DFT results

According to r2SCAN, Ca2MgCdF8 [Pmm2] (remark: doubtful: it includes the strain energy of another functional's geometry) has a mixing energy relative to CaCdF₄ and CaMgF₄ in the Pmmn structure of 7.185 meV per atom.